Q: What does r2SCAN+rVV10 give for CaIn4S5 in Imm2?
A: The magnetic moment is 0.00 μB per atom.

Q: What does r2SCAN+U give for Mn2Ti3N5 in P4/mmm?
A: The magnetic moment is 0.20 μB per atom.

Task: estimate the optB86b-vdW result for Zn2InAlS5 in P31m.
Answer: magnetic moment 0.00 μB per atom

Q: What does DFT (r2SCAN) give for Cr2W2N3 in P-3m1?
A: The magnetic moment is 0.00 μB per atom.

Q: What does DFT (r2SCAN) give for Sc4CS3 in I4/mmm?
A: The magnetic moment is 0.00 μB per atom.

Task: estimate the hybrid DFT (HSE06) result for NaNiO2 in Pna2_1.
Answer: magnetic moment 0.00 μB per atom

Q: What does DFT (r2SCAN) give for Zr2P3NO13 in Cc?
A: The magnetic moment is 0.00 μB per atom.

Q: What does r2SCAN+U give for TiV2O4 in Cm?
A: The magnetic moment is 0.00 μB per atom.

Q: What does r2SCAN+U give for Ni7Fe22O40 in C2?
A: The magnetic moment is 0.35 μB per atom.

Task: estimate the DFT (r2SCAN) result for ZnZrO3 in R3m.
Answer: magnetic moment 0.00 μB per atom

Q: What does DFT (r2SCAN) give for NaLaV2O6 in Fm-3m?
A: The magnetic moment is 0.00 μB per atom.

Task: estimate the r2SCAN+rVV10 result for AgZn2InSe4 in R3m.
Answer: magnetic moment 0.00 μB per atom

Q: What does DFT (r2SCAN) give for CoAlB3O7(OH) in P2_1/m?
A: The magnetic moment is 0.00 μB per atom.

Task: estimate the DFT (r2SCAN) result for Al2B5 in Cmcm.
Answer: magnetic moment 0.00 μB per atom

Q: What does hybrid DFT (HSE06) give for Rb2SnO3 in Cmcm?
A: The magnetic moment is 0.00 μB per atom.

Task: estimate the DFT (r2SCAN) result for MnPt4Ag in P4/mmm.
Answer: magnetic moment 0.79 μB per atom

Q: What does r2SCAN+U give for HfTi2O5 in C2/c (remark: the magnetic order is undecided)?
A: The magnetic moment is 0.25 μB per atom.

Task: estimate the DFT (r2SCAN) result for YNiHfN3 in C2/m.
Answer: magnetic moment 0.31 μB per atom

Q: What does DFT (r2SCAN) give for Nb2V4O9 in P3_1?
A: The magnetic moment is 0.00 μB per atom.

Task: estimate the DFT (r2SCAN) result for Ni5CuSbSe2 in I-4m2.
Answer: magnetic moment 0.00 μB per atom

Q: What does DFT (r2SCAN) give for Zn3GeO5 in P21?
A: The magnetic moment is 0.00 μB per atom.

Q: What does r2SCAN+rVV10 give for MgZnSb2 in P4/nmm?
A: The magnetic moment is 0.00 μB per atom.

Task: estimate the DFT (r2SCAN) result for Cu2RuO3 in C2/m.
Answer: magnetic moment 0.00 μB per atom

Q: What does r2SCAN+rVV10 give for LaGa3O6 in Cmc2_1?
A: The magnetic moment is 0.00 μB per atom.

Q: What does r2SCAN+rVV10 give for CoCu2GeAs3 in Pc?
A: The magnetic moment is 0.00 μB per atom.

Task: estimate the DFT (r2SCAN) result for D019 Co3Pt in P6_3/mmc.
Answer: magnetic moment 1.51 μB per atom

Task: estimate the HSE06+D3 result for WOI2 in P-1.
Answer: magnetic moment 0.00 μB per atom

Q: What does HSE06+D3 give for NdTiTe3 in C2/m (remark: 4f moments left out; the magnetic order is undecided)?
A: The magnetic moment is 0.00 μB per atom.

Task: estimate the DFT (r2SCAN) result for Fe3Co2 in R-3m.
Answer: magnetic moment 2.43 μB per atom

Task: estimate the DFT (r2SCAN) result for Zr5C4Sb in R-3m.
Answer: magnetic moment 0.00 μB per atom

Task: estimate the DFT (r2SCAN) result for BaHf2O5 in Fddd.
Answer: magnetic moment 0.00 μB per atom

Q: What does r2SCAN+rVV10 give for CoC4 in Fmmm (remark: the magnetic order is undecided)?
A: The magnetic moment is 0.15 μB per atom.